{"formula": "(11-20) hexagonal CaAg₂Zn₃ surface", "sg": "P6/mmm", "xc": "r2SCAN", "work function [eV]": 3.8}
{"formula": "(21-31) hexagonal Hf₂Ta₂Al₃ surface", "sg": "P6/mmm", "xc": "r2SCAN", "work function [eV]": 4.1}